First-principles data

crystal & system & theory & remark & quadrupole coupling C_Q of ¹⁷O [MHz] & field-gradient asymmetry η \\
\hline
low-density a-InGaZnO$_{4}$ model with ρ = 4.75 g·cm⁻³ & O atom (bonded to 2 In, 1 Ga and 1 Zn at 1.88 to 2.36 Å), quenched, defect-free, sample ID 1 & DFT (r2SCAN) & such values missed their lab check; a learned potential made the glass & 4.17 & 0.04 \\